Calculated properties

VMoF6 (10-10) (R-3), 4.5 Å thick / DFT-HSE06 / maximum local spin moment 1.977 μ_B
ZnMoO4 (C2/m), Vac_Zn^0 center (site 2 of 2), supercell size: 24 atoms / DFT-HSE06 / average displacement of first-nearest-neighbor atoms away from the defect site 0.183 angstrom / maximum displacement of a host atom from its unrelaxed position 1.246 angstrom
V4Mo5 (110) (C2/m), 14.9 Å thick / vdW-DF2 / average DOS within approximately ±0.2 eV of the Fermi level 0.855 states/eV per atom
IrRhCuSi (F-43m), Vac_Ir^0 center, supercell size: 32 atoms / DFT-PBEsol / average DOS within approximately ±0.4 eV of the Fermi level 0.457 states/eV per atom
Zr5CN4 (Immm), (010) surface, 6.9 Å film / PET-OMAD-S (machine-learned potential) / specific surface energy 1.52 J/m2
ordered PtSe1.8Te0.2 (P1), Vac_Pt^0 center (site 2 of 5), supercell size: 30 atoms / DFT (LDA) / average DOS within approximately ±0.4 eV of the Fermi level 0.384 states/eV per atom
LaAu3In4 (P4/mmm), Vac_In^0 center, 32-atom cell, chemical potentials of the pure elements / DFT-PBEsol / energy of formation 1.41 eV
Pd2AgZn (Fm-3m), Vac_Zn^0 center, 32-atom cell, chemical potentials of the pure elements / DFT-HSE06 (remark: doubtful: it includes the strain energy of another functional's geometry) / energy of formation 2.52 eV
MnIr3 (I4/mmm), Fe_Mn center, substitution level 1/8 / OFR2 / average DOS within approximately ±0.4 eV of the Fermi level 0.904 states/eV per atom / spin polarisation near the Fermi level 1.09 % / total magnetization of the cell 0.494 μ_B / maximum local spin moment 3.094 μ_B
Mg2Cd3Se2Te3 (I-4m2) / DFT-PBEsol / CBM effective mass 0.11 m_e
BiPTe3 (C2/m) / HSE06+D3(BJ) / theoretical Eg 0.58 eV
Mo2Ir3Co3 (Pm), neutral Co-on-Ir antisite (site 1 of 3), 32-atom cell / r2SCAN+rVV10 / average DOS within approximately ±0.4 eV of the Fermi level 0.616 states/eV per atom / spin polarisation near the Fermi level 2.26 % / total magnetization of the cell 14.46 μ_B / maximum local spin moment 1.462 μ_B
Fe2Pt, (001) film, ~11 Å thick / DFT (LDA) / work function φ 5.03 eV
Cs2IrFCl5 (I4mm), (100) surface, 10.7 Å film / HSE03 / total magnetic moment per atom 0.11 μB per atom
MoPtNi2 (I4/mmm), Vac_Pt^0 center, supercell size: 32 atoms / DFT-r2SCAN / average DOS within approximately ±0.4 eV of the Fermi level 0.846 states/eV per atom
Ca6Mg2N (Fm-3m) / PET-OMat-S (machine-learned potential) / lowest optical phonon frequency at Γ (imaginary shown as negative) 42.44 cm-1
CaPt2Ga2 (P4/nmm) / DFT-HSE06 / theoretical Eg 0.00 eV
MgNi2Si2 (I4/mmm), Ge_Si center, substitution level 1/10 / DFT-HSE06 / average DOS within approximately ±0.4 eV of the Fermi level 0.381 states/eV per atom
HfTaVC2 (R3m), Va_Hf^0 center, supercell size: 35 atoms / optB86b-vdW / average DOS within approximately ±0.4 eV of the Fermi level 0.495 states/eV per atom
Ti5Ru6Sb (001) (Immm), 6.5 Å thick / DFT-PBEsol / work function φ 4.75 eV
Ca3InN3 (Cmcm), Vac_Ca^0 center (site 2 of 2), supercell size: 28 atoms / DFT-HSE06 / theoretical energy separation between the highest filled and lowest empty states 0.000 eV / total magnetization of the cell 2 μ_B / maximum local spin moment 0.421 μ_B
Mo4S5Se2Te (Pm) / PET-MAD-S 1.6+D3(BJ) (machine-learned potential) / formation enthalpy -0.88 eV atom⁻¹
In2Ga2As3Sb (Pmm2), neutral Sb-on-Ga antisite (next to 2 As and 2 Sb), 32-atom cell, from the pure elements / r2SCAN+D3(BJ)-ATM (remark: doubtful: it includes the strain energy of another functional's geometry) / energy of formation 1.67 eV
Rh3CoGa4 (P4/mmm), Vac_Rh^0 center (14-fold site), supercell size: 32 atoms / DFT-r2SCAN / average DOS within approximately ±0.4 eV of the Fermi level 0.323 states/eV per atom / spin polarisation near the Fermi level 15.50 % / maximum local spin moment 1.097 μ_B
TaRhCuGa (F-43m) / r2SCANh / theoretical largest energy gap near the Fermi level 0.465 eV / theoretical energy separation between the highest filled and lowest empty states 0.465 eV
ZnWO4 (P2/c) / DFT (LDA) / theoretical Eg 2.86 eV
HfTa2Se6 (C2/m) / HISS / average DOS within approximately ±0.2 eV of the Fermi level 0.381 states/eV per atom
Ta4Mo2RuCo (R-3m), W_Mo center, substitution level 1/8 / r2SCAN+rVV10 / average DOS within approximately ±0.4 eV of the Fermi level 0.398 states/eV per atom / spin polarisation near the Fermi level 26.55 % / total magnetization of the cell 5.064 μ_B / maximum local spin moment 1.529 μ_B
CdBiSb (11-20) (P3m1), 10.6 Å thick / DFT-r2SCAN (remark: doubtful) / average DOS within approximately ±0.2 eV of the Fermi level 0.368 states/eV per atom
VTaO4 (P2/c), neutral V-on-Ta antisite, 24-atom cell, from the pure elements / DFT-PBEsol / energy of formation 1.29 eV
In2Te (C2/m), (100) surface, 12.5 Å film / DFT-PBEsol / average nearest-neighbor distance 3.042 angstrom / z_max − z_min of the slab's atomic positions 11.14 angstrom / min. internuclear distance 2.919 angstrom
RhIn4 (P2/m), In_Rh^0 center, In-rich limit, 30-atom supercell / SOGGA (remark: doubtful: it includes the strain energy of another functional's geometry) / energy of formation 0.69 eV